First-principles data

Task: estimate the r²SCAN result for LaNiSb2 in P4/nmm.
Answer: maximum zone-center phonon frequency without the nonanalytic correction 203 cm⁻¹ and minimum optical vibrational frequency -36 cm⁻¹